When a potassium atom occupying a barium lattice site in tetragonal Ba3TiS5 (I4/mcm, no. 140) (Wyck. 8h, x/a = 0.16, y/b = 0.66, z/c = 0) is calculated with r2SCAN+rVV10 with HSE06 band edges, the luminescence band width at 300 K for capture of an electron by the defect with charge 0 is 0.30 eV.
We ran r²SCAN on the (013) surface plane of orthorhombic BaSr2FeO5 (Immm, no. 71) (terminated by half a plane of FeO over O) and found that its γ_surf is 0.8 J/m^2.
When a carbon atom occupying an antimony lattice site in cubic TaRuSb (F-43m, no. 216) (under the most favorable growth conditions for the defect) is calculated with r2SCAN with HSE06 band edges, the energy of defect formation with the Fermi level at the gap centre is 5.99 eV.
We ran r2SCAN+rVV10 on the (011) surface plane of orthorhombic CsTmZnTe3 (Cmcm, no. 63) (terminated by Zn over Te) and found that its γ_surf is 0.4 J/m^2.
We ran r²SCAN on the (110) surface plane of tetragonal Cd2SnGeP4 (I-4, no. 82) (terminated by P over CdSn, from the bulk band edges) and found that its conduction band minimum below the vacuum level is 4.3 eV.
We ran RPA+ on r2SCAN's orbitals on diffusion of interstitial gold in zinc-blende InP (+1 charge state) and found that its energy barrier for migration in three dimensions is 0.56 eV.
When Al vacancy in GaAl2N3 (Cm) (site 2a at 0.39 0 0.28, in the growth that favours it most) is calculated with r2SCAN with HSE06 band edges, the energy of defect formation with the Fermi level at the gap centre is 6.63 eV.
We ran r²SCAN on the (100) surface plane of tetragonal ScTiCu4In2 (P4/mmm, no. 123) (terminated by TiCu2In over ScCu2In) and found that its E_vac − EF is 4.6 eV.
When the (100) surface of La2Ir3Sb4 (Pnma) (ending in Ir over Sb and 2 La) is calculated with r²SCAN, the E_vac − EF is 4.0 eV.
We ran r2SCAN with HSE06 band edges on a selenium atom occupying an arsenic lattice site in monoclinic LaAs2 (Cc, no. 9) (at (0.2, 0.38, 0.1) on Wyckoff site 4a, growth optimized to form this defect) (remark: further charges may be stable) and found that its energy of defect formation with the Fermi level at the gap centre is 0.27 eV.
We ran r2SCAN+U on a single Co ↔ Mn site swap in rhombohedral La2CoMnO6 (charge: 0) and found that its formation energy of a close antisite pair is 1.08 eV.
When a strontium monovacancy in orthorhombic SrVO2(SeO3)F (Pbca, no. 61) (under the most favorable growth conditions for the defect) is calculated with r2SCAN with HSE06 band edges, the energy of defect formation with the Fermi level at the gap centre is 2.45 eV.
We ran r2SCAN with HSE06 band edges on a beryllium atom occupying a boron lattice site in monoclinic Al7BN8 (Cm, no. 8) (under the most favorable growth conditions for the defect) (remark: further charges may be stable) and found that its formation energy (charge 0, Fermi level at VBM) is 0.09 eV and its formation energy (charge -1, Fermi level at VBM) is 1.16 eV.
We ran r2SCAN+rVV10 on the (001) surface plane of orthorhombic Y2CoC (Immm, no. 71) (terminated by Y over CoC) and found that its energy per unit area to cleave the crystal is 120.6 meV/Å^2 and its directionally averaged tensile surface stress is 0.3 N/m.
When a barium monovacancy in cubic Ba2CaTeO6 (Fm-3m, no. 225) is calculated with r2SCAN with HSE06 band edges (remark: further charges may be stable), the luminescence band width at 300 K for capture of an electron by the defect with charge -1 is 0.63 eV.
We ran r2SCAN+U on the (21-34) surface plane of rhombohedral TiNb3O6 (R-3, no. 148) (terminated by TiO2 (out of TiNb3O6) over NbO2 (out of TiNb3O6), TiNb2O4 (out of TiNb3O6), Nb3O4 (out of TiNb3O6) and TiNb3O6) and found that its outward shift δz of outer O atoms with respect to mid-slab is 0.00 Å and its outward shift δz of outer Ti atoms with respect to mid-slab is -0.31 Å.
When a terbium atom occupying a strontium lattice site in double perovskite Sr2ZnMoO6 (I4/m, no. 87) is calculated with r2SCAN with HSE06 band edges (remark: further charges may be stable; 4f levels left out), the ε(+1/0) − Ev is 2.90 eV and the Ec − ε(+1/0) is 0.74 eV.
When V_Al migration in cubic ordered In0.75Al0.25As (P-43m, no. 215) (ion charge: 3, path: the easiest) is calculated with r2SCAN+rVV10 on a learned potential's paths, the diffusion barrier along a path using only the mobile ion's own lattice sites is 2.69 eV.
We ran r²SCAN on a dilute Se solute in W5Si3 (I4/mcm) (remark: it replaces Si) and found that its solution energy E_sol at solute saturation is 3.60 eV and its volume change is 2.6 Å³ per solute atom.
When a neutral Ba vacancy in Ba3Lu2O6 (I4/mmm) (site 4e at 0 0 0.18, Ba-rich) is calculated with r²SCAN, the unrelaxed formation energy E_f is 9.33 eV.
When the (001) surface of Hf2Au (I4/mmm) (ending in half a plane of Au over Hf) is calculated with r²SCAN, the E_vac − EF is 4.5 eV.
When a magnesium-on-tin antisite defect in inverse spinel Mg2SnO4 (Imma, no. 74) is calculated with r2SCAN with HSE06 band edges (remark: further charges may be stable), the luminescence band width at 300 K for capture of an electron by the defect with charge -1 is 0.53 eV.
We ran r2SCAN+rVV10 on the (001) surface plane of tetragonal CdGa2SnAs4 (I-42m, no. 121) (terminated by half a plane of Ga over 2 As) and found that its calculated Eg(surface) is 0.27 eV.
When a magnesium atom occupying a dysprosium lattice site in trigonal Dy2O3 (P-3m1, no. 164) is calculated with DD-RSH-CAM (remark: 4f levels left out), the ε(+1/0) − Ev is 1.42 eV, the Ec − ε(+1/0) is 5.53 eV, the ε(0/-1) − Ev is 1.74 eV and the Ec − ε(0/-1) is 5.21 eV.
When a fluorine-on-sulfur antisite defect in monoclinic AsSF (P2_1/m, no. 11) is calculated with r2SCAN+rVV10 with HSE06 band edges, the ε(+1/0) − Ev is 0.83 eV, the Ec − ε(+1/0) is 2.62 eV, the ε(0/-1) − Ev is 2.08 eV and the Ec − ε(0/-1) is 1.36 eV.
We ran r2SCAN with HSE06 band edges on a carbon monovacancy in tetragonal B2CS (I-42d, no. 122) (remark: further charges may be stable) and found that its ε(+2/0) − Ev is 1.03 eV, its Ec − ε(+2/0) is 1.19 eV, its ε(0/-1) − Ev is 1.85 eV, its Ec − ε(0/-1) is 0.37 eV, its ε(-1/-2) − Ev is 2.22 eV and its Ec − ε(-1/-2) is 0.00 eV.
When the (111) surface plane of L21 TmAu2In (terminated by Au over Tm) is calculated with r²SCAN, the E_vac − EF is 4.3 eV.
When the (11-20) surface plane of rhombohedral Co2ScSnO6 (R3, no. 146) (terminated by O over 2 O, from the bulk band edges) is calculated with r2SCAN+U, the E_vac − E_VBM is 6.8 eV.
We ran r2SCAN+U on the (010) surface plane of monoclinic TaVO4 (C2/m, no. 12) (terminated by TaVO4 over TaVO4) and found that its position of filled surface states above the valence band edge is 0.15 eV and its directionally averaged tensile surface stress is 2.1 N/m.
We ran r2SCAN+U on the (100) surface of NbVO4 (I41md) (ending in O over NbVO2) and found that its mean surface energy γ is 0.91 J/m^2, its position of filled surface states above the valence band edge is 0.46 eV, its empty surface state depth below EC is 0.10 eV and its mean direction-averaged surface stress (tensile positive) is 1.1 N/m.
We ran r²SCAN on a random alloy of SrGd0.5Y1.5O4 (Pnma) and found that its E_form is -3.6 eV per atom.
When an aluminum atom occupying a zirconium lattice site next to a titanium atom occupying a hafnium lattice site in monoclinic ordered Hf0.5Zr0.5O2 (Pc, no. 7) (alloy in an ordered configuration) is calculated with r²SCAN (remark: the host may rearrange around Al_Zr–Ti_Hf(+1)), the ε(+1/0) − Ev is -0.03 eV.